DFT results

compound  system  functional  remark  ΔETS relative to the clean surface (gas-phase reference for both) [eV]
dissociation of adsorbed CH3CH2OH into adsorbed CH3CHOH and H on Ru(0001) with 1.3 preadsorbed ethylbenzene molecules per nm²  1.59 nm² cell, PhEt: ethylbenzene  r²SCAN+rVV10//rev-vdW-DF2  the same calculation in rev-vdW-DF2 missed its lab check on clean surfaces' barriers; the clean surface's cell may differ in width  0.30
reaction Cu(dmap)2* → Cu(CH3N(CH3)CH2C(CH3)O)(dmap)* + H* on Al-terminated θ-CuAl2(001) precovered with 3.8 CH3 per nm²  1.83 nm² cell, dmap: 1-dimethylamino-2-propoxide  RPBE//rev-vdW-DF2  the barrier may be too high, as the path starts above the reactants' lowest state; the surface itself rearranges; the layer rearranges into a higher form than its reference, and a lower one may exist; the search may have missed a lower arrangement of the layer; it binds differently on the clean surface  1.43
the reaction CH3C(O)O* → CH2C(O)O* + H* on Ir(111) precovered with 9.7 O per nm²  1.03 nm² cell  RPBE//rev-vdW-DF2  the barrier may be too high, as the path starts above the reactants' lowest state; the layer rearranges into a higher form than its reference, and a lower one may exist; the search may have missed a lower arrangement of the layer  1.45
SiBr* → Br* + Si* on Si-precovered Mo(110) (14.3 Si atoms/nm²)  surface cell area 1.12 nm²  optB88-vdW//rev-vdW-DF2  the same calculation in rev-vdW-DF2 missed its lab check on clean surfaces' barriers; the surface itself rearranges; a lower path, on which other bonds change too, may exist; the clean surface's value is doubtful  1.87
reaction Rh(cod)(Cp)* → Rh(Cp)* + cod* on Rh(111) precovered with 3.8 NH per nm²  1.57 nm² cell, cod: 1,5-cyclooctadiene  r²SCAN+rVV10//rev-vdW-DF2  the same calculation in rev-vdW-DF2 missed its lab check on clean surfaces' barriers; the energy of spin polarization is rev-vdW-DF2's; DFT didn't follow the whole path; the slab's lower magnetic state isn't used; it binds differently on the clean surface; the clean surface's value is doubtful  0.75
reaction H2O* + O* → 2 OH* on Si-terminated tetragonal MoSi2(112) precovered with 14.5 O per nm²  surface cell area 1.24 nm²  RPBE//rev-vdW-DF2  the layer has a lower arrangement that the search missed; the surface itself rearranges; the layer rearranges into a lower form than its reference; may include a further rebuilding of the surface  -0.16
the reaction Ni(Cp)* → Ni(cyclo[CCHCHCHCH])* + H* on Al/Ni-terminated NiAl(110) precovered with 3.2 I per nm²  0.94 nm² cell  RPBE//rev-vdW-DF2  the barrier may be too high, as the path starts above the reactants' lowest state; it binds differently on the clean surface  0.21
surface reaction SiHCl3_ad → SiCl3_ad + H_ad on Si-precovered, Si-terminated C54-TiSi2(111) (8.8 Si_ad nm⁻²)  surface cell area 1.36 nm²  optB88-vdW//rev-vdW-DF2  the same calculation in rev-vdW-DF2 missed its lab check on clean surfaces' barriers; the clean surface's value is doubtful; it binds differently on the clean surface  0.91